First-principles data

[HSE06] MnAlSi (space group I4mm, #107), (110) slab, outermost layer MnAlSi, subsurface MnAlSi, from the bulk band edges: ionization potential (IP) = 4.88 eV
[r2SCAN with HSE06 band edges] Ag2MgSnS4 (space group I-4, #82), point defect Sn_Mg, in the growth that favours it most (remark: further charges may be stable): formation energy at the VBM for charge state +2 = -0.85 eV, formation energy at the VBM for charge state +1 = 0.07 eV, formation energy at the VBM for charge state 0 = 1.22 eV
[r2SCAN with HSE06 band edges] BaLa2ZnS5 (space group I4/mcm, #140), point defect H_i, in the growth that favours it most: energy of defect formation with the Fermi level at the gap centre = 1.11 eV
[HSE06] Bi2(SeO3)2(SeO4) (space group C2/c), (110) surface, ending in O over half a plane of O and Se, from the bulk band edges: ionization potential (IP) = 7.91 eV
[r²SCAN] rutile GeO2, (100) slab, outermost layer O, subsurface Ge, from the bulk band edges: electron affinity (EA) = 6.12 eV
[HSE06] In2TeSe4 (space group I4/m, #87), point defect Te_i: (+4/+3) transition level above the valence band = 0.41 eV, (+4/+3) transition level below the conduction band = 1.64 eV, (0/-2) transition level above the valence band = 1.72 eV, (0/-2) transition level below the conduction band = 0.33 eV
[DD-RSH-CAM] orthorhombic rubidium lithium hafnium sulfide (RbLiHfS3) (space group Cmcm, no. 63), lithium-on-rubidium antisite defect (remark: further charges may be stable): (+2/0) transition level above the valence band = 0.42 eV, (+2/0) transition level below the conduction band = 2.70 eV
[r2SCAN+rVV10] AuIn4S3 (space group Pmmn, #59), (010) slab, outermost layer a half-occupied layer of In, subsurface S and, on the other side, outermost layer a half-occupied layer of In, subsurface AuIn2S: mean surface excess energy per unit area = 0.48 J/m^2, mean direction-averaged surface stress (tensile positive) = 0.6 N/m
[r2SCAN+rVV10] Ca4Bi2Te (space group I-42d, #122), point defect Vac_Te^0, Te-rich: formation energy = 4.41 eV
[r2SCAN with HSE06 band edges] Cu2ZnSiSe2S2 (space group C2), interstitial H: (+1/-1) transition level above the valence band = 0.89 eV, (+1/-1) transition level below the conduction band = 1.17 eV
[r2SCAN with HSE06 band edges] BaTe4O9 (space group C2/c, #15), point defect Vac_Ba, in the growth that favours it most (remark: further charges may be stable): energy of defect formation with the Fermi level at the gap centre = 1.04 eV
[r²SCAN] CrSi2-type HfSn2, (10-10) slab, outermost layer a half-occupied layer of Hf, subsurface 2 Sn: outward relaxation of surface Hf atoms relative to the slab center = -0.51 angstrom
[r2SCAN+rVV10] Sr3Pd2Sb4 (space group C2/m, #12), (001) slab, outermost layer Sb, subsurface Sr: outward relaxation of surface Sb atoms relative to the slab center = 0.03 angstrom
[r²SCAN] Si2N2O, Na migration by the interstitial mechanism, orthorhombic, charge +1 (remark: this method missed its lab check): migration energy E_m parallel to [0 0 1] = 0.52 eV
[r2SCAN+rVV10] Hg0.933Ti0.067Se (space group F-43m, #216), statistically disordered mixed crystal: mixing enthalpy ΔH_mix = -6.5 meV atom⁻¹, regular solution parameter Ω = -0.207 eV per shared site, spin magnetisation per atom = 0.05 μ_B/atom, density = 7.75 g/cc, relative volume deviation from Vegard's law = 0.4 %
[r2SCAN+rVV10] In2S3 (space group C2/m, #12): geometric thickness of one layer (without vdW radii) = 8.78 angstrom, layer-to-layer distance in the crystal = 10.18 angstrom, shortest distance between atoms in adjacent layers = 3.60 angstrom
[r2SCAN+rVV10] Sr2IrGe (space group R3m, #160): geometric thickness of one layer (without vdW radii) = 3.87 angstrom, layer strain upon isolation from the bulk = 1.8 %, layer-to-layer distance in the crystal = 8.22 angstrom, shortest distance between atoms in adjacent layers = 4.77 angstrom
[HSE06] La2CrO6 (space group C2/c), (001) surface, ending in LaO over O, from the bulk band edges: electron affinity (EA) = 2.76 eV
[r²SCAN] zinc-blende InP (space group F-43m), S on P's site next to a vacancy of P: metastable (+2/+1) double donor level above the valence band = 0.67 eV
[r²SCAN] ZnO, Br interstitial migration, charge state -1 (remark: this method missed its lab check): 3D migration barrier = 0.95 eV
[r²SCAN] Zr4C3O (space group Cmmm), (010) surface, ending in Zr2C2 over Zr2CO: work function = 3.24 eV
[r2SCAN+rVV10] VPS4 (space group C2/m), (001) surface, ending in 2 S over S: cleavage energy E_cl = 18.0 meV/Å², half the trace of the surface stress tensor (tensile positive) = 0.1 N/m
[r2SCAN with HSE06 band edges] Mg3Al14O24 (space group Cm, #8), point defect Vac_Mg, site 2a at 0.51 0 0.76: unpaired-electron count n_unp at a net charge of +2 = 2, unpaired-electron count n_unp at a net charge of -1 = 1, unpaired-electron count n_unp at a net charge of -2 = 0.00
[r2SCAN with HSE06 band edges] Cu2Al2Se3S (space group C2), Se vacancy, site 2a at 0 0.73 0: ZPL energy for hole capture by the -1 charge state = 1.71 eV, Franck–Condon shift for hole capture at charge -1 = 0.21 eV, mean phonon energy E_ph for capture of a hole by the -1 charge state = 28 meV, lower-bound estimate of the Huang–Rhys parameter S for hole trapping in charge state -1 = 7.5, classical energy barrier for hole capture by multiphonon emission at charge -1 = 2.71 eV, peak emission energy E_em for hole capture at charge -1 (if radiative) = 1.50 eV